DFT results

At the DFT (r2SCAN) level, Ba6Au3O (space group Cmc21) shows a bulk elastic modulus of 23 GPa. At the DFT (r2SCAN) level, IrRuP (space group F-43m) shows an enthalpy of formation of -0.43 eV per atom. According to DFT (r2SCAN), Ag8P (space group I4/mmm) has an interband ε_2 at 3 eV of 6.1 and an interband ε_2 at 5 eV of 4.2. According to DFT (r2SCAN), BaGd2O4 (space group Pnma) has a T_CW of -19 K.